Simulation summary

| formula | symmetry | system | theory | hole mass (harmonic mean over directions) [m_e] |
|---|---|---|---|---|
| ordered Ga0.5Al0.5P | R3m | +1% (11-20) biaxial strain | PBE+D3(BJ) | 0.285 |